DFT results

[HSE06] GaInNAs, (11-20)-oriented film, thickness ≈ 7 Å, indices referred to the ordered cell, Sb substituted for the outermost As: ionization potential = 4.78 eV
[PBE] pyrite-type zinc diselenide(1 1 0) surface, thickness t = 6.6 Å: ionization potential = 5.01 eV
[PBE+D3(BJ)] I-Cu2WS4 (I-42m), sheet, 3 layers: ionization potential = 5.69 eV
[HSE06] HfTiGe2Te8 (Cm), sheet, 2 layers: ionization potential = 5.01 eV
[RPBE] cubic AgNaO(1 1 0) surface (F-43m, #216), thickness t = 5.9 Å: ionization potential = 3.55 eV
[PW91] B4 magnesium monoxide(10-10) surface, thickness t = 14.3 Å: ionization potential = 5.47 eV [experiment: MgO (Fm-3m): ionisation energy 6.7 eV (MIES)]
[LDA] beta-trigermanium tetranitride(0001) surface, thickness t = 4.6 Å: ionization potential = 6.34 eV
[PBE0@PBE] tetragonal ordered Ca2Si0.5Ge0.5(1 0 1) surface (P4/mmm, #123), thickness t = 12.3 Å: ionization potential = 3.44 eV
[r²SCAN] SnSSe, neutral Sn-site vacancy (V_Sn) (next to 2 S and 4 Se) in a sheet, calculated in a cell of 27 atoms (remark: doubtful): ionization potential = 6.11 eV
[HSE06@PBE] rhombohedral ordered ZnS0.5Se0.5(11-20) surface (R3m, #160), thickness t = 5.8 Å: ionization potential = 6.55 eV
[LDA] lonsdaleite-type elemental tin(0001) surface, 7.6-Å-thick slab passivated with hydrogen: ionization potential = 4.68 eV
[PBE+D4] rhombohedral KO3Br(11-20) surface (R3m, #160), thickness t = 11.8 Å: ionization potential = 6.45 eV